DFT results

[r²SCAN+rVV10] HfPt2Ag [P4/mmm]: density of states within about 0.4 eV of the Fermi level = 0.258 states/eV per atom
[LDA] ZnSr₄ [Pm3̄m, cubic]: density of states within about 0.4 eV of the Fermi level = 1.029 states/eV per atom
[optB88-vdW] AlPt₃ [I4/mcm, tetragonal], Ga replacing Al, 1 out of 8: density of states within about 0.4 eV of the Fermi level = 0.510 states/eV per atom
[PBEsol] GaCrTaC [P6̄m2, hexagonal]: density of states within about 0.4 eV of the Fermi level = 0.660 states/eV per atom, largest spin moment on one atom = 0.000 μB
[HSE06] V3MnO8 [C2] (remark: not the ground state): density of states within about 0.4 eV of the Fermi level = 0.005 states/eV per atom, largest spin moment on one atom = 3.997 μB
[r²SCAN+D3(BJ)] Al₈Cu₄Zr [C2/m, monoclinic], Cd replacing Al (12-fold site), 1 out of 16: density of states within about 0.4 eV of the Fermi level = 0.296 states/eV per atom
[r2SCAN] SnCu₂MgTe₄ [P4̄2m, tetragonal], neutral Te on the Sn site, supercell of 32 atoms: density of states within about 0.4 eV of the Fermi level = 0.179 states/eV per atom
[SOGGA11] Y8SbTe4Se3 [R-3m]: density of states within about 0.4 eV of the Fermi level = 0.454 states/eV per atom
[HSE06] Al₃Sb₂As [Cmcm, orthorhombic]: density of states within about 0.4 eV of the Fermi level = 0.242 states/eV per atom
[PBEsol] paramontroseite VO2 [Pnma], Cr substituting for V, 1 in 8: density of states within about 0.4 eV of the Fermi level = 0.470 states/eV per atom, spin polarisation near the Fermi level = 78.69 %, net spin moment of the cell = 9 μB, largest spin moment on one atom = 2.199 μB
[TM] CmO₂ [Fm3̄m, cubic] (remark: doubtful): density of states within about 0.4 eV of the Fermi level = 0.603 states/eV per atom, spin polarisation near the Fermi level = 100 %
[MS-PBEl] Nb4Cr4CN3 [Amm2], neutral C interstitial, 24-atom cell: density of states within about 0.4 eV of the Fermi level = 0.377 states/eV per atom
[HSE06] MoNi7 [P-6m2], neutral Ni vacancy (site 3 of 3), 24-atom cell: density of states within about 0.4 eV of the Fermi level = 0.687 states/eV per atom
[HISS] Sr3La3Si4 [C2]: density of states within about 0.4 eV of the Fermi level = 0.454 states/eV per atom
[r2SCAN] Al₄Cu₃Ti₇ [P4mm, tetragonal]: density of states within about 0.4 eV of the Fermi level = 0.894 states/eV per atom
[r2SCAN] La2Pt4Ga3Si [C222], neutral Pt vacancy (site 3 of 3), 30-atom cell: density of states within about 0.4 eV of the Fermi level = 0.516 states/eV per atom